Calculated properties

formula; space group; system; functional; remark; result
Nb2MoCu; #123; -; DFT (r2SCAN); -; "average DOS within approximately ±0.2 eV of the Fermi level 0.800 states/eV per atom; mean Fermi speed 3.513 10⁵ m/s; Hill-averaged shear modulus GH 66.17 GPa; VRH Young's modulus 178.3 GPa; elastic stiffness constant C11 308.7 GPa; elastic stiffness constant C12 160.0 GPa"
TaMoN; #129; under uniaxial strain of -2% in the [001] direction; DFT (PBEsol); -; "average DOS within approximately ±0.2 eV of the Fermi level 0.276 states/eV per atom; ΔE vs. the undeformed cell 7.879 meV atom⁻¹; uniaxial stress (tension positive) -10.56 GPa"
Mg4Rh2NiAu; #166; -; DFT (r2SCAN); -; average DOS within approximately ±0.2 eV of the Fermi level 0.195 states/eV per atom
TiMoGe2Si2; #22; -; DFT (r2SCAN); -; "average DOS within approximately ±0.2 eV of the Fermi level 0.335 states/eV per atom; Hill-averaged shear modulus GH 110.1 GPa; VRH Young's modulus 266.9 GPa; Poisson's ratio (Voigt–Reuss–Hill average) 0.212; isotropic aggregate VP 6.776 km s⁻¹; shear sound speed (polycrystalline) 4.096 km s⁻¹"
Ce2CuRuSi2; #115; biaxially strained by +1.5% in the (001) plane; TASK; -; "average DOS within approximately ±0.2 eV of the Fermi level 1.272 states/eV per atom; spin polarisation of the electronic states near the Fermi level 61.91 %; maximum atom-resolved spin moment 0.952 μB"
HfIrCuIn; #216; -; SCAN; -; "average DOS within approximately ±0.2 eV of the Fermi level 0.559 states/eV per atom; mean Fermi speed 4.714 10⁵ m/s"
Ga3In2N4Sb; #8; -; DFT (PBEsol); -; average DOS within approximately ±0.2 eV of the Fermi level 0.180 states/eV per atom
V3PdCu; I4mm; -3% biaxial strain in the (001) plane; DFT (PBEsol); -; "average DOS within approximately ±0.2 eV of the Fermi level 0.900 states/eV per atom; ΔE vs. the undeformed cell 16.97 meV atom⁻¹; mean in-plane stress σ∥ (positive = tensile) -6.412 GPa"
LiUFe4As4; Cmmm; -; PBEsol+SOC; doubtful; "average DOS within approximately ±0.2 eV of the Fermi level 1.088 states/eV per atom; maximum atom-resolved spin moment 0.008 μB"
MgGe2; #139; -; DFT (PBEsol); -; "average DOS within approximately ±0.2 eV of the Fermi level 0.441 states/eV per atom; mean Fermi speed 11.31 10⁵ m/s; Hill-averaged shear modulus GH 11.24 GPa; VRH Young's modulus 31.65 GPa; relative energy vs. the R-3m polymorph 87.84 meV atom⁻¹; Poisson's ratio (Voigt–Reuss–Hill average) 0.408"
FeSi; #221; -; DFT (PBEsol); doubtful; "average DOS within approximately ±0.2 eV of the Fermi level 0.321 states/eV per atom; mean Fermi speed 1.595 10⁵ m/s"
Pd2AgCu2In; P-6m2; -; DFT (r2SCAN); -; average DOS within approximately ±0.2 eV of the Fermi level 0.334 states/eV per atom
AmOI; -; isolated sheet; WC; doubtful; "average DOS within approximately ±0.2 eV of the Fermi level 1.743 states/eV per atom; spin polarisation of the electronic states near the Fermi level 100 %"
Mg3LaZr2; #123; -; DFT (r2SCAN); -; average DOS within approximately ±0.2 eV of the Fermi level 1.040 states/eV per atom
PtNb2S6; #12; +2.4% equibiaxial strain in (001), other strain components zero; GFN1-xTB (tight binding); -; average DOS within approximately ±0.2 eV of the Fermi level 0.237 states/eV per atom
Pd5Ag2Se; #107; -; optB86b-vdW; -; average DOS within approximately ±0.2 eV of the Fermi level 0.507 states/eV per atom
V5RhIn2; #115; +3% [100]/[001] shear strain; DFT (r2SCAN); -; "average DOS within approximately ±0.2 eV of the Fermi level 0.623 states/eV per atom; ΔE vs. the undeformed cell 1.702 meV atom⁻¹; shear stress 1.262 GPa"
DyAgCu4; #216; biaxially strained by +2% in the (111) plane; OFR2; doubtful; average DOS within approximately ±0.2 eV of the Fermi level 1.399 states/eV per atom
Ga2Al2BSb5; R3m; -; DFT (PBEsol); -; average DOS within approximately ±0.2 eV of the Fermi level 0.036 states/eV per atom
PdPt2NiGe2; #156; P = 4.5 GPa; DFT (r2SCAN); -; average DOS within approximately ±0.2 eV of the Fermi level 0.362 states/eV per atom
BaBiO3; Pm-3m; at 2 GPa; HSE12s; -; average DOS within approximately ±0.2 eV of the Fermi level 0.118 states/eV per atom
Hf2MnIr2NiAl2; #115; lattice fixed to that of Ti2MnIr2NiAl2; DFT (PBEsol); -; "average DOS within approximately ±0.2 eV of the Fermi level 0.463 states/eV per atom; Hill-averaged shear modulus GH 108.7 GPa; VRH Young's modulus 291.9 GPa; elastic stiffness constant C11 472.8 GPa; elastic stiffness constant C12 195.7 GPa; elastic stiffness constant C13 261.4 GPa"
RhCo4Ga5; #123; -; DFT (r2SCAN); -; "average DOS within approximately ±0.2 eV of the Fermi level 0.404 states/eV per atom; spin polarisation of the electronic states near the Fermi level 33.85 %; maximum atom-resolved spin moment 0.625 μB"
SnSeTe; #11; -; MS0; -; average DOS within approximately ±0.2 eV of the Fermi level 0.132 states/eV per atom